Simulation summary

A neutral aluminum vacancy defect (v_Al) (site 7 of 8) in intermetallic GaAl11 (Amm2, no. 38) (36-atom cell) was studied in DFT (PBEsol), where its DOS near EF (about ±0.4 eV) equals 0.377 states/eV per atom.

titanium vanadium oxide (TiV3O8) (Cmmm, no. 65) was studied in r2SCAN meta-GGA, where its DOS near EF (about ±0.4 eV) equals 0.444 states/eV per atom, its spin polarisation of the electronic states near the Fermi level equals 99.83 % and its largest local spin magnetic moment μ_spin equals 0.883 μ_B.